Mo(CH3C(O)CHC(CH2)O)(acac) adsorbed on Mo(321), acac: acetylacetonate / r2SCAN+rVV10//rev-vdW-DF2 (remark: the same calculation in rev-vdW-DF2 missed its lab check) / E_form using solid Mo and CH₄, H₂O and H₂ gases as references: 5.85 eV
B-precovered Ru(0001) (23.6 B per nm²) with adsorbed BCl, 1.02 nm² of surface per periodic cell / r2SCAN+rVV10//rev-vdW-DF2 (remark: the same calculation in rev-vdW-DF2 missed its lab check on clean surfaces; the surface itself rearranges; the layer has a lower arrangement that the search missed; the search may have missed a lower arrangement of the layer) / ΔE_form with BH₃, HCl and H₂ gases as the energy reference: -2.64 eV / change in E_ads with respect to the pristine surface (positive = less strongly bound): 0.06 eV
a-InGaZnO₄ containing one V_O (cooling rate = 270 K/ps), mean over sites, Fermi level at the conduction band minimum, against ½O₂ / DD-PBE0 (remark: a learned potential made the glass; not checked against measurements) / energy required to form the defect in charge state +2: 4.17 eV
O* on Rh(111) with 7.6 pre-adsorbed O* per nm², 1.57 nm² of surface per periodic cell / optB88-vdW//rev-vdW-DF2 (remark: the same calculation in rev-vdW-DF2 missed its lab check on clean surfaces; the search may have missed a lower arrangement of the layer) / formation energy relative to H₂O(g) and H₂(g): 1.02 eV